First-principles data

Au2AgPd3In2 in C222 was studied in optB88-vdW, where its calculated energy band gap equals 0.0 eV.

Within DFT-LDA, GeTaSi<sub>2</sub>C<sub>3</sub>Sn in Cm is found to have a calculated energy band gap of 0.0 eV.

Pb4ZnS2Te3 in R3m was studied in PBE0, where its calculated energy band gap equals 1.9 eV.

Within DFT-LDA, Mo<sub>3</sub>SSe<sub>3</sub>Te<sub>2</sub> in P3m1 (constrained to the Zr<sub>3</sub>SSe<sub>3</sub>Te<sub>2</sub> lattice) is found to have a calculated energy band gap of 0.0 eV.

Experiment gives unstrained HfO2 (monoclinic, P21/c) a band gap of 5.8 eV. monoclinic hafnium oxide (+1.5% shear deformation between [100] and [010]) was studied in HSE, where its calculated energy band gap equals 5.7 eV.

In the lab, unstrained Zr3N4 (phase not stated) shows a band gap of 2.2 eV (approximate value). Within r²SCAN, Zr3N4 in R-3m (-0.8% biaxial strain in the (0001) plane) is found to have a calculated energy band gap of 1.3 eV.

Within HSE, CsCo<sub>2</sub>P<sub>2</sub> in I4/mmm (+1.6% uniaxial strain parallel to [001]) is found to have a calculated energy band gap of 0.0 eV.

Al<sub>5</sub>P<sub>3</sub>Sb<sub>2</sub> in R3m was studied in HSE, where its calculated energy band gap equals 0.8 eV.

Ba<sub>3</sub>In<sub>2</sub>As<sub>4</sub> in C2/m was studied in HSE, where its calculated energy band gap equals 0.7 eV.

Sb<sub>3</sub>AsO<sub>2</sub>S<sub>4</sub> in Cm was studied in r2SCAN+D3(BJ), where its calculated energy band gap equals 1.2 eV.

GaAl<sub>3</sub>N<sub>2</sub>P<sub>2</sub> in Pm (+4.5% uniaxial strain parallel to [001]) was studied in evGW@r2SCAN, where its calculated energy band gap equals 1.8 eV.

Within rVV10, Zr2VZn in P4/mmm (on the lattice of Ti2VZn) is found to have a calculated energy band gap of 0.0 eV.

Within r2SCAN0, Cd<sub>4</sub>SbAsBr<sub>2</sub> in I-4 (constrained to the Cd<sub>4</sub>SbAsI<sub>2</sub> lattice) is found to have a calculated energy band gap of 2.0 eV.

Within rMS-RPBEl, TaNbW<sub>2</sub> in Fm-3m is found to have a calculated energy band gap of 0.0 eV.

Te<sub>2</sub>O<sub>2</sub>I<sub>7</sub>F in P1 was studied in DD-r2SCANH, where its calculated energy band gap equals 2.2 eV.

Sr<sub>2</sub>SCl<sub>2</sub> in R-3m was studied in B1WC, where its calculated energy band gap equals 4.9 eV.

Ta<sub>3</sub>MoCo<sub>2</sub> in Fmm2 was studied in r²SCAN, where its calculated energy band gap equals 0.0 eV.

Within DFT-LDA, NbSO in Pm is found to have a calculated energy band gap of 0.0 eV.

Within HSE, Cs5ClI4 in Immm is found to have a calculated energy band gap of 4.9 eV.

zirconium ditelluride in P2<sub>1</sub>/m was studied in HSEsol, where its calculated energy band gap equals 0.2 eV.

Within SOGGA, SrLaCu<sub>2</sub>P<sub>2</sub> in P-3m1 (constrained to the SrLaPt<sub>2</sub>P<sub>2</sub> lattice) is found to have a calculated energy band gap of 0.0 eV.

Within TASK, CsLiTeBr<sub>4</sub>Cl<sub>2</sub> in C2 is found to have a calculated energy band gap of 3.4 eV.

Within HSE, AgCuGa<sub>2</sub>S<sub>2</sub>Te<sub>2</sub> in C2 is found to have a calculated energy band gap of 1.4 eV.

Within optB88-vdW, BaSr<sub>2</sub>Zn<sub>3</sub>O<sub>6</sub> in C2 (P = 4.5 GPa) is found to have a calculated energy band gap of 2.5 eV.